Simulation summary

| Compound | Symmetry | Functional | CBM effective mass [m0] |
|---|---|---|---|
| FrCsAg₂Te₂ | P3̄m1, #164 | r²SCAN+SOC | 0.10 |
| ordered LuTa₀.₅Nb₀.₅O₄ | I4̄, #82 | LDA | 2.75 |
| half-Heusler TiRhBi | - | vdW-DF | 0.70 |
| ordered Al₀.₇₅Ga₀.₂₅P₀.₂₅Sb₀.₇₅ | Amm2, #38 | HSE06 | 0.10 |
| Mg₂ZrO₄ | Pbam, #55 | r2SCAN | 1.31 |
| Na₂RbPS₄ | I4̄2m, #121 | PBEsol | 0.72 |
| LaAlPAs | R3m | HSE06 | 0.89 |
| ordered MgSe₀.₅Te₀.₅ | R3̄m, #166 | GLLB-SC | 0.29 |